Computed values

Compound  Symmetry  System  Theory  Remark  Substitutional energy [eV]
monoclinic indium digermanate  -  Pt dopant on an In site (Pt_In), 1/6 substitution  r²SCAN  -  5.0
HfTaSn2S8  C2/m  Bi substituting for Sn, 1 in 4  r2SCAN+D3(BJ)  -  1.5
tetragonal MgLaCoAl₂  #123  Cu dopant on a Co site (Cu_Co), 1/8 substitution  BEEF-vdW  doubtful: it includes the strain energy of another functional's geometry  1.1
B2 ruthenium monoaluminide  -  Re dopant on an Al site (Re_Al), 1/16 substitution  r2SCAN+SOC  -  0.9
C14 NbCo₂  #194  Ta dopant on a Nb site (Ta_Nb), 1/12 substitution  LDA  doubtful: it includes the strain energy of another functional's geometry  -0.3
orthorhombic iron disilicide (FeSi₂)  #64  Ti dopant on a Fe site (Ti_Fe) (site 2 of 2), 1/8 substitution  vdW-DF2  -  1.8
Ga6N2P3As  P3m1  Si substituting for As, 1 in 4  r2SCAN+rVV10  -  1.1
hexagonal YGaO₃  #185  Mn dopant on a Ga site (Mn_Ga), 1/6 substitution  r2SCAN+rVV10  -  -0.2